First-principles data

With PBE, we obtain for orthorhombic Ti2ZnSn [Pmmm] (at 6 GPa) a frequency of the lowest Γ-point optical mode (negative values denote imaginary frequencies) of 116.4 cm^-1. Calculations on Nb2CAs MAX phase (-0.75% biaxial strain in the (0001) plane) with r2SCAN yield an εzz (z normal to the (0001) plane) of 0.643 %. Calculations on monoclinic Ni3PtSi4 [Pm] with r2SCAN yield a calculated E_gap of 0.00 eV. Calculations on rhombohedral CrMoCN [R3m] with PET-OMat-S (machine-learned potential) yield a single-crystal elastic constant C11 of 383.3 GPa, a single-crystal elastic constant C12 of 263.4 GPa, a single-crystal elastic constant C13 of 184.1 GPa, a single-crystal elastic constant C33 of 310.7 GPa and a single-crystal elastic constant C44 of -25.96 GPa. Calculations on GeBi3SbS7 [P3m1] with r²SCAN+rVV10 yield an enthalpy of formation of -0.40 eV per atom. Calculations on orthorhombic LiLa4AuO8 [Cmmm] (+3% uniaxial strain along [001]) with PBEsol yield a hole effective mass mh* harmonically averaged over directions of 4.106 mₑ, a strain energy per atom of 9.454 meV atom⁻¹ and a uniaxial stress (tension positive) of 7.034 GPa. Calculations on orthorhombic Ag2InSn [Cmmm] (-1% biaxial strain in the (010) plane) with r2SCAN yield an average volume per atom of 20.9 A^3/atom. Calculations on monoclinic ordered Mg0.25Cd0.25Zn0.5Te [Cm] (+1.5% biaxial strain in the (001) plane) with PBE yield an average volume per atom of 32.8 A^3/atom. With PBE, we obtain for rhombohedral CuZnSn2O6 [R3] a N(E) within ~0.2 eV of EF of 0.416 states/eV per atom, a spin polarization near the Fermi level of -99.97 % and a largest on-site spin moment of 0.622 μB. With PET-OMat-S (machine-learned potential), we obtain for wurtzite GaN [P63mc] (+3% shear strain between [1-100] and [0001]) a strain energy per atom of 3.439 meV atom⁻¹ and a shear stress of 3.008 GPa. With PET-OMAD-S+D3(BJ) (machine-learned potential), we obtain for CuPt-ordered In0.5Ga0.5Sb [R3m] (at 2 GPa) (remark: without LO-TO splitting) a highest-frequency Γ mode without LO–TO splitting of 223 cm^-1. Calculations on orthorhombic BiSbSe3 [Pnma] with PBE+D3(BJ) yield an enthalpy of formation of -0.33 eV per atom.